Compound  Space group  System  Theory  CBM depth below vacuum [eV]
AsS2  No. 4  (21-2) surface plane, outermost layer S (out of AsS2), subsurface S, half a plane of As4S6, S and As2S2, from the bulk band edges  HSE06 hybrid DFT  3.99
AgCuGa2Se4 (silver copper gallium selenide)  No. 82  (102) surface plane, outermost layer Se, subsurface AgCuGa2Se2, from the bulk band edges  r2SCAN meta-GGA  4.68
BS2  No. 14  (100) surface plane, outermost layer S, subsurface 2 S, from the bulk band edges  HSE06 hybrid DFT  3.16
SrAg2V4O12 (strontium silver vanadium oxide)  No. 125  (111) surface plane, outermost layer 2 O (out of 3 O), subsurface half a plane of Ag, 2 O, O (out of 3 O) and 4 V, from the bulk band edges  HSE06 hybrid DFT  4.35